With r2SCAN, we obtain for TbS (Fm-3m) a PDOS(EF) of terbium 5d orbitals per eV per atom of Tb of 0.70 and a PDOS(EF) of sulfur 3p orbitals per eV per atom of S of 0.078.
With r2SCAN, we obtain for IrSc₄Zn (F-43m) a PDOS(EF) of scandium 3d orbitals per eV per atom of Sc of 1.03, a PDOS(EF) of iridium 5d orbitals per eV per atom of Ir of 0.13 and a PDOS(EF) of zinc 3d orbitals per eV per atom of Zn of 0.016.
With r2SCAN, we obtain for Y2Sc (I4/mmm) a PDOS(EF) of yttrium 4d orbitals per eV per atom of Y of 0.80 and a PDOS(EF) of scandium 3d orbitals per eV per atom of Sc of 1.02.
With r2SCAN, we obtain for C₂GeNiV₄ (P-6m2) a PDOS(EF) of vanadium 3d orbitals per eV per atom of V of 0.78, a PDOS(EF) of nickel 3d orbitals per eV per atom of Ni of 0.45, a PDOS(EF) of germanium 4s orbitals per eV per atom of Ge of 0.009, a PDOS(EF) of germanium 4p orbitals per eV per atom of Ge of 0.18 and a PDOS(EF) of carbon 2p orbitals per eV per atom of C of 0.037.
Calculations on RuY₂Zn (P4/mmm) with r2SCAN yield a PDOS(EF) of yttrium 4d orbitals per eV per atom of Y of 0.65, a PDOS(EF) of ruthenium 4d orbitals per eV per atom of Ru of 0.54 and a PDOS(EF) of zinc 3d orbitals per eV per atom of Zn of 0.017.
With r2SCAN, we obtain for Al₄Fe₅Mn (Pmm2) a PDOS(EF) of manganese 3d orbitals per eV per atom of Mn of 0.54, a PDOS(EF) of iron 3d orbitals per eV per atom of Fe of 0.58 and a PDOS(EF) of aluminum 3p orbitals per eV per atom of Al of 0.19.
Calculations on Al₉CaNi (P6₃/mmc) with r2SCAN yield a PDOS(EF) of calcium 3d orbitals per eV per atom of Ca of 0.26, a PDOS(EF) of nickel 3d orbitals per eV per atom of Ni of 0.23 and a PDOS(EF) of aluminum 3p orbitals per eV per atom of Al of 0.19.
Calculations on BaMg₄Zn₉ (I4/mcm) with r2SCAN yield a PDOS(EF) of barium 5d orbitals per eV per atom of Ba of 0.68 and a PDOS(EF) of zinc 3d orbitals per eV per atom of Zn of 0.004.
Calculations on AgAuBa₄I₂ (P2/m) with r²SCAN+rVV10 yield a PDOS(EF) of barium 5d orbitals per eV per atom of Ba of 0.30, a PDOS(EF) of silver 4d orbitals per eV per atom of Ag of 0.005, a PDOS(EF) of gold 5d orbitals per eV per atom of Au of 0.007 and a PDOS(EF) of iodine 5p orbitals per eV per atom of I of 0.016.
With r2SCAN, we obtain for PdPtGe4 (Pnc2) a PDOS(EF) of palladium 4d orbitals per eV per atom of Pd of 0.12, a PDOS(EF) of platinum 5d orbitals per eV per atom of Pt of 0.14, a PDOS(EF) of germanium 4s orbitals per eV per atom of Ge of 0.039 and a PDOS(EF) of germanium 4p orbitals per eV per atom of Ge of 0.25.
Calculations on Pa₃RbS₆ (P2₁/m) with r²SCAN+rVV10 yield a PDOS(EF) of protactinium 6d orbitals per eV per atom of Pa of 0.23, a PDOS(EF) of protactinium 5f orbitals per eV per atom of Pa of 1.55 and a PDOS(EF) of sulfur 3p orbitals per eV per atom of S of 0.033.
Calculations on LaEuPd2As2 (P-3m1) with r2SCAN yield a PDOS(EF) of lanthanum 5d orbitals per eV per atom of La of 0.23, a PDOS(EF) of lanthanum 4f orbitals per eV per atom of La of 0.038, a PDOS(EF) of europium 5d orbitals per eV per atom of Eu of 0.16, a PDOS(EF) of europium 4f orbitals per eV per atom of Eu of 2.40, a PDOS(EF) of palladium 4d orbitals per eV per atom of Pd of 0.20 and a PDOS(EF) of arsenic 4s orbitals per eV per atom of As of 0.008.